At the DFT-PBEsol level, Zr3HfO8 (space group P1) (remark: doubtful) shows a mean electron mass of 1.86 electron masses.
At the DFT-r2SCAN level, W3Mo (space group Immm) (+1% equibiaxial strain in (010)) shows a density of states within about 0.2 eV of the Fermi level of 0.439 states/eV per atom, a mean Fermi velocity of 7.528 10⁵ m/s, an energy relative to the unstrained cell of 5.312 meV/atom and a mean in-plane stress, positive in tension of 5.191 GPa.